DFT results

When TaSi4CGe4 (R3m, #160) is calculated with r2SCAN, the electronic density of states near the Fermi level (within about 0.2 eV) is 0.284 states/eV per atom.
When an atomically thin sheet of Ga2SeTe2 (lattice fixed to that of Sc2SeTe2) is calculated with PBE, the workfunction is 5.32 eV.